Calculated properties

formula  case  functional  remark  initial-state ΔBE(Ga 1s) vs. the Ga mean in the defect-free film [eV]  initial-state Ga 1s core-level binding energy shift relative to the same atom in the defect-free structure [eV]
a-GaZnO (Ga:Zn = 5:1)  Ga atom (bonded to 5 O; to 4 O without the defect; 2.58 Å from the defect) at interstitial H (charge -1; as a hydroxyl; nearest metals Ga at 2.5 Å, Zn at 2.5 Å, Ga at 2.6 Å, Ga at 2.7 Å and Ga at 2.9 Å)  r²SCAN  not checked against measurements; a learned potential made the glass; metals trap two of the electrons; without the cell's charged background, about 0.2 eV higher per unit of positive charge; with the core hole its sign may differ  -0.53  -0.26
a-InGaO (In:Ga = 1:5)  Ga atom (bonded to 4 O; to 5 O without the defect; 2.49 Å from the defect) at an O vacancy (charge +2; the missing O was bonded to 3 Ga; nearest metals Ga at 2.1 Å, Ga at 2.5 Å, Ga at 2.8 Å, Ga at 3.1 Å and Ga at 3.2 Å)  r²SCAN  not checked against measurements; a learned potential made the glass; without the cell's charged background, about 0.2 eV higher per unit of positive charge; with the core hole its sign may differ  0.05  0.08
amorphous Ga-Zn oxide (Ga:Zn = 2:1)  Ga atom (neighbours O at 1.83, 1.85 and 1.95 Å; H at 1.52 Å; nearest metal Ga at 2.72 Å; 1.52 Å from the defect) at an O vacancy holding one H (charge -1; as H on metal; the missing O was bonded to 3 Ga; nearest metals Ga at 1.6 Å, Ga at 1.7 Å, Ga at 2.2 Å, Zn at 3.3 Å and Ga at 3.5 Å)  r²SCAN  not checked against measurements; a learned potential made the glass; metals trap two of the electrons; without the cell's charged background, about 0.2 eV higher per unit of positive charge; with the core hole its sign may differ  -0.36  -0.78
a-GaZnO (Ga:Zn = 1:1)  Ga atom (bonded to 4 O; 3.05 Å from the defect) at interstitial H (charge -1; as H on metal; nearest metals Zn at 1.7 Å, Zn at 1.8 Å, Ga at 3.0 Å, Ga at 3.1 Å and Ga at 3.1 Å)  r²SCAN  not checked against measurements; a learned potential made the glass; usually not the lowest form at this charge; without the cell's charged background, about 0.2 eV higher per unit of positive charge; with the core hole its sign may differ  -0.29  -0.27
amorphous oxide with a metal composition of In:Ga:Zn = 1:4:1  Ga atom (bonded to 4 O; to 5 O without the defect; 2.23 Å from the defect) at interstitial H (charge -1; as a hydroxyl; nearest metals Ga at 2.2 Å, Ga at 2.7 Å, Ga at 2.7 Å, Ga at 2.8 Å and In at 3.0 Å)  r²SCAN  not checked against measurements; a learned potential made the glass; metals trap two of the electrons, and in HSE06 such forms are almost never as stable as charge +1; includes a lasting rearrangement of the glass; without the cell's charged background, about 0.2 eV higher per unit of positive charge; with the core hole its sign may differ  -0.04  -0.08
a-InGaO (In:Ga = 1:2)  Ga atom (bonded to 5 O; 3.76 Å from the defect) at interstitial H (charge -1; as a hydroxyl; nearest metals Ga at 2.4 Å, Ga at 2.5 Å, Ga at 2.5 Å, In at 2.9 Å and Ga at 3.2 Å)  r²SCAN  not checked against measurements; a learned potential made the glass; metals trap two of the electrons, and in HSE06 such forms are almost never as stable as charge +1; without the cell's charged background, about 0.2 eV higher per unit of positive charge; with the core hole its sign may differ  -0.17  -0.04